DFT results

| Compound | Symmetry | System | Theory | Remark | Result |
|---|---|---|---|---|---|
| HfTiSe4 | Imma | neutral F interstitial, 24-atom cell | r²SCAN | doubtful | total spin moment per cell 0.301 μ_B; maximum site-projected spin moment 0.122 μ_B |
| trigonal Ba3 Ca1 Ir2 O9 | P-3m1, trigonal | neutral interstitial N atom, cell size N_atoms = 30 | BEEF-vdW | - | electronic density of states near the Fermi level (within about 0.4 eV) 0.374 states/eV per atom; spin polarization around the Fermi energy -16.05 %; total spin moment per cell 6.883 μ_B; maximum site-projected spin moment 1.231 μ_B |
| tetragonal Ga1 La2 Zn7 | P-4m2, tetragonal | neutral Zn vacancy defect (site 5 of 5), cell size N_atoms = 30 | r²SCAN | - | avg. 1NN radial relaxation around the defect (+ outward, − inward) -0.160 Å; maximum host-atom displacement 0.206 Å |
| M'-YTaO4 | P2/c | Pb substituting for Ta, 1 in 4 | r2SCAN+rVV10 | - | total spin moment per cell 1 μ_B; maximum site-projected spin moment 0.245 μ_B |